First-principles data

With r²SCAN, we obtain for rhombohedral MgHg6Se5Te2 (R3m) a ρ_calc of 7.195 g/cc, an avg. NN distance rNN of 2.691 Å, an a of 4.447 Å, a unit cell dimension c of 75.91 Å and an average nearest-neighbor distance at the 4-coordinate Hg site of 2.723 Å.
With r²SCAN, we obtain for monoclinic Nb8Co4SnSb3 (Cm) (biaxial ε∥ = -2.4%, (100) plane) a computed bandgap of 0.00 eV.
With r²SCAN, we obtain for monoclinic Ti2InTe4 (P2/m) (at the lattice parameters of Zr2InTe4) an avg. NN distance rNN of 2.922 Å and an average nearest-neighbor distance at the 6-coordinate Ti site of 2.834 Å.
With HSE03, we obtain for hexagonal Mn6NiBi2 (P-62m) ((10-10) biaxial strain, ε∥ = -3%, ε⊥ = 0) a net magnetization of 0.05 μ_B/atom.
Calculations on tetragonal Ni3P2 (P-4m2) (at the lattice parameters of Rh3P2) with HSEsol+SOC yield a computed bandgap of 0.00 eV.
With GGA-PBEsol, we obtain for cubic MnIrCoPb (F-43m) a net magnetization of 1.26 μ_B/atom.
With HSE, we obtain for SrSiCl6 (Fm-3m) a ρ_calc of 2.063 g/cc, an avg. NN distance rNN of 2.293 Å, an a of 10.19 Å and an average nearest-neighbor distance at the 6-coordinate Sr site of 2.886 Å.
Calculations on rhombohedral CaAl2ZrO6 (R32) with r²SCAN yield a formation enthalpy of -3.35 eV per atom.
Calculations on hexagonal Ti5Nb (P6/mmm) with r²SCAN yield a density of electronic states g(E) within roughly 0.2 eV on either side of the Fermi level of 1.050 states/eV per atom.
Calculations on orthorhombic Y4CdAuZn2 (Pmm2) with HSEsol yield a density of electronic states g(E) within roughly 0.2 eV on either side of the Fermi level of 0.502 states/eV per atom.
With HSE, we obtain for cubic LaFe7O12 (Im-3) a maximum spin magnetic moment on a single atom of 2.893 μB.
With GGA-PBEsol, we obtain for monoclinic Ag2HfSe3 (C2/m) (remark: doubtful) a conduction-band effective mass of 0.43 m_e.